Sc₃YGaN₅ [Imm2] by rMS-RPBEl (remark: doubtful: the cell isn't fully relaxed) => hole eff. mass (directional harmonic avg.) 0.429 m_e
RbSeO₂F [P2₁/m], (001) plane strained biaxially by +1.6%, remaining dimensions unchanged by r2SCAN meta-GGA (remark: doubtful) => hole eff. mass (directional harmonic avg.) 4.078 m_e
hafnium germanate (HfGeO₄) [C2/m] by DFT (PBEsol) (remark: doubtful) => hole eff. mass (directional harmonic avg.) 2.222 m_e
TeSeO₄ [Ima2], (100) plane strained biaxially by -4.5%, remaining dimensions unchanged by DFT (PBEsol) => hole eff. mass (directional harmonic avg.) 1.137 m_e, energy difference ΔE with respect to the unstrained lattice 16.05 meV per atom, average in-plane stress (σxx + σyy)/2 (tensile > 0) -3.917 GPa